DFT results

HSE06 run on LaAuO2 [R-3m] finished: calculated band gap = 3.83 eV